DFT results

Na2CeCu2Te4 [No. 12]
functional: r2SCAN+rVV10
elastic modulus c44: 6.7 GPa
elastic modulus c55: 6.7 GPa
elastic modulus c66: 11.5 GPa
elastic modulus c15: 5.7 GPa
elastic modulus c25: 1.2 GPa
elastic modulus c35: -0.2 GPa

CuSnF6 [No. 15]
functional: DFT (r2SCAN)
elastic modulus c11: 65.0 GPa
elastic modulus c12: 15.7 GPa
elastic modulus c13: 37.6 GPa
elastic modulus c22: 62.4 GPa
elastic modulus c23: 30.4 GPa
elastic modulus c33: 106 GPa

FeVCl6 [No. 15]
functional: r2SCAN+U+rVV10
elastic modulus c44: 5.6 GPa
elastic modulus c55: 5.8 GPa
elastic modulus c66: 18.3 GPa
elastic modulus c15: -0.5 GPa
elastic modulus c25: 1.0 GPa
elastic modulus c35: 0.1 GPa

C6H8N10O10 [No. 2]
functional: r2SCAN+rVV10
elastic modulus c24: -0.1 GPa
elastic modulus c25: -6.0 GPa
elastic modulus c26: 8.7 GPa
elastic modulus c34: -4.6 GPa
elastic modulus c35: -8.1 GPa
elastic modulus c36: 4.4 GPa